Simulation summary

formula & case & theory & remark & result \\
\hline
baddeleyite (ZrO$_{2}$) & N–Nb complex (N$_{O}$–Nb$_{Zr}$), charge -1, spin 1/2, on the O site with 4 Zr at a mean 2.21 Å, about C1 symmetry, nucleus: O with 1 Nb at 2.03 Å and 2 Zr at 2.08 to 2.14 Å, 2.03 Å from the atom with the most spin & PBEsol on HSE06 geometries & - & isotropic ¹⁷O hyperfine coupling a 3.71 MHz; axial ¹⁷O hyperfine coupling b (A∥ = a + 2b) -2.78 MHz; quadrupole coupling eQVzz/h of ¹⁷O -1.37 MHz; net spin on the atom (in its Voronoi cell) 0.027 electrons \\
OH⁻-induced Ge–Ge cleavage of Ge(GeH$_{3}$)$_{2}$F-GeH$_{3}$ in water (cluster model for Ge) & extra explicit waters: 3, etchant: 1 M, mechanism: associative & ωB97M-V/C-PCM//B3LYP-D4 & this method missed its lab check; the change with temperature is unreliable; ωB97M-V's barriers for Ge and SiGe are far above those from measured etch rates & log10 of the Eyring rate per bond in s⁻¹ (80 °C, 1 mol/L of etchant) 0.0 \\